Simulation summary

When electrons in MgMoTeO6 [P21212] is calculated with r²SCAN + spin-orbit coupling, the maximum power factor per unit relaxation time (PF/τ) at room temperature is 14 ×10¹⁰ W/(m K² s), the maximum power factor per unit relaxation time (PF/τ) at 600 K is 34 ×10¹⁰ W/(m K² s) and the maximum power factor per unit relaxation time (PF/τ) at 900 K is 44 ×10¹⁰ W/(m K² s).
We ran r²SCAN + spin-orbit coupling on electrons in SmCuO2 [R-3m] and found that its maximum power factor per unit relaxation time (PF/τ) at room temperature is 12 ×10¹⁰ W/(m K² s), its maximum power factor per unit relaxation time (PF/τ) at 600 K is 31 ×10¹⁰ W/(m K² s) and its maximum power factor per unit relaxation time (PF/τ) at 900 K is 57 ×10¹⁰ W/(m K² s).
When conduction electrons in BaMg(CO3)2 [R-3c] is calculated with r²SCAN + spin-orbit coupling, the (S²σ/τ)_max at room temperature subject to abs(S) ≥ 100 μV/K is 6.5 ×10¹⁰ W/(m K² s).
We ran r²SCAN + spin-orbit coupling on hole-type charge carriers in La6MoO12 [R-3] (remark: The holes are so heavy that they may hop rather than move in bands, which the calculation assumes) and found that its maximum power factor per unit relaxation time (PF/τ) at room temperature is 16 ×10¹⁰ W/(m K² s), its maximum power factor per unit relaxation time (PF/τ) at 600 K is 16 ×10¹⁰ W/(m K² s) and its maximum power factor per unit relaxation time (PF/τ) at 900 K is 14 ×10¹⁰ W/(m K² s).